Simulation summary

According to hybrid DFT (HSE06), MoCoSi in P4/nmm has a calculated band gap of 0.00 eV.
According to DFT (PBEsol), InGaMgO4 in No. 160 (+0.8% biaxial strain in the (0001) plane) has an average electron effective mass of 0.24 m_0.
At the optB88-vdW level, Ti5Au in No. 123 shows a calculated band gap of 0.00 eV.
According to PBEsol+DMFT, Ag2Sb2MnSe6 in No. 12 has a largest local d moment surviving at long times in the paramagnet of 4.353 Bohr magnetons and a max. instantaneous d moment of 4.416 Bohr magnetons.
According to PET-MAD-S 1.6 (machine-learned potential), Hg2SnS2Te in No. 139 has a VRH shear modulus G of 18.16 GPa, a Young's modulus (Voigt–Reuss–Hill average) of 48.56 GPa, a C11 of 56.20 GPa, a C12 of 32.89 GPa, a C13 of 41.34 GPa and a C33 of 150.9 GPa.
At the hybrid DFT (HSE06) level, CaSn2S3 in No. 164 shows a calculated band gap of 0.89 eV.
According to DFT (r2SCAN), ordered In0.75Ga0.25P0.75Sb0.25 in No. 8 has a cell parameter a of 13.93 Å, a b lattice parameter of 4.201 Å, a lattice parameter c of 7.321 Å, a crystal density of 4.947 g/cm3, an avg. NN distance rNN of 2.513 Å and a cell angle beta (conventional cell) of 99.80 degrees.
At the DFT (r2SCAN) level, weberite Na2NiCrF7 (-0.5% biaxial strain in the (001) plane) shows a net spin moment of 0.45 μ_B/atom.
At the PET-MAD-S 1.6 (machine-learned potential) level, ordered Si0.5Ge0.125Sn0.375 in No. 156 (+1.6% biaxial strain in the (0001) plane, other dimensions held) shows a strain energy per atom of 5.936 meV/atom and an avg. in-plane stress (+ = tension) of 2.221 GPa.
According to HISS+SOC, InAs in P-6m2 (remark: doubtful) has a ⟨vF⟩ of 12.36 10⁵ m/s.
At the DFT (PBEsol) level, SnGa4S7 in Pc (-2% biaxial strain in the (001) plane) shows a hole effective mass mh* harmonically averaged over directions of 1.044 m_0, a strain energy per atom of 5.380 meV/atom and an avg. in-plane stress (+ = tension) of -1.822 GPa.
According to DFT (LDA), W2Co3Ag3 in No. 38 (remark: doubtful: it includes the strain energy of another functional's geometry) has a formation energy of 0.53 eV per atom.